Co₂CuIn₄ [C2/m, no. 12] by HSE12s => magnetic moment 0.53 μB per atom
Sr₂PtAuAl₁₂ [I4/mmm, no. 139] by DFT-r2SCAN => formation energy -0.45 eV per atom
CH₃N₃O₂S [P1̄, no. 2], at 1 GPa by HSE06+D3(BJ) => calculated band gap 5.68 eV
MgZrZn [P4/nmm, no. 129] by SOGGA11 => calculated band gap 0.00 eV
YSc₄GaN₆ [P3m1, no. 156] by MACE-MPA-0 (machine-learned potential) => lowest optical phonon at the zone centre (negative if imaginary) 79.73 cm⁻¹
C₃₂H₃₄N₂O₂S₂ [P1̄, no. 2] by PET-OMat-S+D3(BJ) (machine-learned potential) (remark: without LO-TO splitting) => highest zone-center phonon 3139 cm⁻¹
Zr₃Ti₃GaBi₂ [P6̄2m, no. 189], +1.6% biaxial strain in the (0001) plane by MACE-MPA-0 (machine-learned potential) => volume 21.1 Å³ per atom
Na₂H₄InO₄I [P4/nmm, no. 129] by DFT-HSE06 => calculated band gap 4.42 eV